DFT results

formula  space group  system  method  remark  γ_surf [J m-2]
TiVO4  C2/m  (001) surface, 12.3 Å film  r²SCAN  -  0.8
(10-10) Mg3La3AuIn2 surface  P-62m, no. 189  thickness t = 13.3 Å  r²SCAN  -  1.1
NiCu  C2/m  (001) surface, 11.5 Å film  PET-OMat-S (machine-learned potential)  -  2.2
(100) HfZrBi surface  I4mm, no. 107  thickness t = 11.2 Å  optB86b-vdW  doubtful: it includes the strain energy of another functional's geometry  1.7
(010) SrWO4 surface  P2/c, no. 13  thickness t = 17.3 Å  LDA  doubtful: it includes the strain energy of another functional's geometry  0.8
Hf10Ga6C  P-31m  (11-20) surface, 7.9 Å film  HSE  doubtful: it includes the strain energy of another functional's geometry  2.1
(110) Mg4Au3Ga surface  P4/mmm, no. 123  thickness t = 11.6 Å  OFR2  doubtful: it includes the strain energy of another functional's geometry  0.9
(010) W4Mo4Cr surface  Fmmm, no. 69  thickness t = 14.0 Å  SG4  doubtful: it includes the strain energy of another functional's geometry  3.7
W2CoPt  I4/mmm  (100) surface, 5.6 Å film  HSE03+SOC  doubtful: it includes the strain energy of another functional's geometry  3.5
WZnAl2  I-4m2  (100) surface, 3.7 Å film  PET-MAD-S 1.6 (machine-learned potential)  -  2.3
(110) MgPtAs surface  F-43m, no. 216  thickness t = 12.8 Å  GGA-PBEsol  -  1.0
(001) Au3Ag2In surface  P2/m, no. 10  thickness t = 6.4 Å  HSE  doubtful: it includes the strain energy of another functional's geometry  0.7
(110) ScAgCuIn surface  F-43m, no. 216  thickness t = 11.5 Å  HSE12  doubtful: it includes the strain energy of another functional's geometry  1.3
Cd2Zn2S3Se  R3m  (11-20) surface, 8.0 Å film  GGA-PBEsol  -  0.4
(110) CaCuBi surface  F-43m, no. 216  thickness t = 4.7 Å  HSE  doubtful: it includes the strain energy of another functional's geometry  0.7
(10-11) CaTiO3 surface  R-3, no. 148  thickness t = 13.1 Å  r2SCAN+rVV10  -  1.3
(110) NaCaP surface  F-43m, no. 216  thickness t = 14.2 Å  HSE  -  0.6
(100) Ti2VSi2 surface  P4/mbm, no. 127  thickness t = 6.4 Å  GGA-PBEsol  -  2.8
(11-20) Sc2SbTe surface  R3m, no. 160  thickness t = 4.0 Å  GGA-PBEsol  -  0.8
(100) PbSn2Te3 surface  Immm, no. 71  thickness t = 11.2 Å  HSE  doubtful: it includes the strain energy of another functional's geometry  0.3
TaPd  P4/mmm  (110) surface, 9.8 Å film  AM05  doubtful: it includes the strain energy of another functional's geometry  2.7
(100) Au2Ag3 surface  Fdd2, no. 43  thickness t = 9.7 Å  r2SCAN+SOC  doubtful: it includes the strain energy of another functional's geometry  0.8
(11-20) LiBaP surface  P-6m2, no. 187  thickness t = 17.5 Å  WC  -  0.9
Ca2Al3  Fdd2  (100) surface, 7.6 Å film  r²SCAN  -  0.9
(100) CuGaAl surface  P4/nmm, no. 129  thickness t = 4.1 Å  HSE  doubtful: it includes the strain energy of another functional's geometry  1.1
Eu5Pd2  C2/c  (001) surface, 7.6 Å film  r²SCAN  -  0.7
Hf3Si  Pm-3m  (111) surface, 12.2 Å film  PET-OMAD-S (machine-learned potential)  -  1.7
(100) LaNi2SnP surface  P4/nmm, no. 129  thickness t = 8.5 Å  GGA-PBEsol  -  1.2
(110) Zr2NbAu surface  P4/mmm, no. 123  thickness t = 9.7 Å  r²SCAN  -  1.8
(11-20) La2Pt3NiIn2 surface  P3m1, no. 156  thickness t = 4.6 Å  r2SCAN+rVV10  doubtful: it includes the strain energy of another functional's geometry  1.2
(100) NaHgPS4 surface  I-4, no. 82  thickness t = 15.9 Å  LDA  doubtful: it includes the strain energy of another functional's geometry  0.1
(010) Sr2Ag2ZrS5 surface  C2/m, no. 12  thickness t = 7.7 Å  PET-MAD-S 1.6 (machine-learned potential)  -  0.6